CaY2Au3 (space group P4/mmm) by MS-B86bl -> volume 23.6 Å^3/atom
C$_{4}$NbSi$_{2}$Ta (space group P3m1, No. 156), -3% biaxial strain in the (10-10) plane by PBEsol+DMFT -> largest lasting magnetic moment of any d shell in the paramagnetic regime 0.084 μB, maximum instantaneous local moment of a d shell 1.630 μB, QP mass enhancement 1.035